formula & space group & method & ΔE$_{f}$ [eV per atom] \\
\hline
AsBeLi & P4/nmm & PBE & -0.49 \\